At the HSE06 on r2SCAN geometries level, an O atom (bonded to 3 Ga; 2.83 Å from the defect) at an O vacancy (charge +2; the missing O was bonded to 1 In, 1 Ga and 1 Zn; nearest metals Ga at 2.0 Å, Zn at 2.3 Å, In at 2.8 Å, Ga at 3.1 Å and Zn at 3.1 Å) in a-InGaZnO (In:Ga:Zn = 1:4:1) (remark: such values missed their lab check; a learned potential made the glass; includes a lasting rearrangement of the glass) shows a C_Q(¹⁷O) of 5.65 MHz.

According to PBE0-D3(BJ)//ωB97X-D3(BJ), the reactant complex of the gas-phase protolysis WHCp2I + HI → WCp2I2 + H2 (singlet) (remark: not checked against measurements) has an enthalpy at 298 K with respect to the infinitely separated reactants of -27.3 kJ mol⁻¹.